extra Fe atom in organosilicate glass (SiCOH) with one methyl group to each Si, charge +1, mean over cells by r²SCAN (remark: the glass is a bond-switching model) → Bader charge of Fe (at the start of migration) 0.86 e, net spin moment (at the start of migration) 3 μB, distance from Fe to its nearest atom (at the start of migration) 1.99 Å, strain energy of the glass (at the start of migration) 0.64 eV